1. RuRhAl2 (P4/mmm, tetragonal): PET-OMAD-S (machine-learned potential) formation energy per atom -0.9 eV atom⁻¹
2. LaIr2SiAs (I4mm, tetragonal): HSE (remark: doubtful: it includes the strain energy of another functional's geometry) formation energy per atom -1.1 eV atom⁻¹
3. Li3MoSe3F3 (R3, rhombohedral): BEEF-vdW formation energy per atom -1.7 eV atom⁻¹
4. Hf2N (P-3m1, trigonal): HSE formation energy per atom -1.3 eV atom⁻¹